Calculated properties

- Ir3Rh3Al8 (Pm): r2SCAN formation energy from the elements -0.95 eV/atom
- SnGeBi2Se5 (#8): PET-OMAD-S (machine-learned potential) formation energy from the elements -0.33 eV/atom
- ordered LaAl0.5Ga0.5 (#63): PBEsol formation energy from the elements -0.53 eV/atom
- YScTa2Ir4Sb3P (#6): PBEsol formation energy from the elements -0.73 eV/atom
- Y3Cu2Zn4 (C2/m): PBEsol formation energy from the elements -0.34 eV/atom
- CdSnAsSb (#160): r2SCAN+SOC (remark: doubtful: it includes the strain energy of another functional's geometry) formation energy from the elements -0.12 eV/atom
- Zr4ZnIn (#12): BEEF-vdW (remark: doubtful: it includes the strain energy of another functional's geometry) formation energy from the elements -0.16 eV/atom
- Li3CuCl4 (#160): MACE-MPA-0 (machine-learned potential) formation energy from the elements -1.57 eV/atom
- VSn2Se6 (#162): MS0 (remark: doubtful: it includes the strain energy of another functional's geometry) formation energy from the elements -0.39 eV/atom
- Zr3TiNb2Sn2Pb (#38): OFR2 (remark: doubtful: it includes the strain energy of another functional's geometry) formation energy from the elements -0.25 eV/atom
- MgSc2Br6 (#12): rVV10 formation energy from the elements -1.79 eV/atom
- La4PdNi (#124): PBEsol formation energy from the elements -0.31 eV/atom
- Rb2NbBr2I4 (#12): vdW-DF (remark: doubtful: it includes the strain energy of another functional's geometry) formation energy from the elements -1.46 eV/atom
- CoNiZn2 (#225): r2SCAN (remark: doubtful: it includes the strain energy of another functional's geometry) formation energy from the elements -0.07 eV/atom
- Sr2MnO3F (#129): HSE06 (remark: not the ground state; doubtful: it includes the strain energy of another functional's geometry) formation energy from the elements -2.80 eV/atom
- Ge3S2Se (#11): rVV10 formation energy from the elements -0.34 eV/atom